{"formula": "carbon in place of silicon close to where SiO2 meets the polar surfaces of the 4H polytype of SiC", "case": "0.9 Å into the amorphous SiO2 from interface 2, the C face, (000-1), of 4H-SiC against SiO2, at a site bonded to 1 C + 3 O", "xc": "TASK", "remark": "one site in one model; shallow levels aren't counted", "stable charge across the gap of 4H-SiC [e]": 0.00}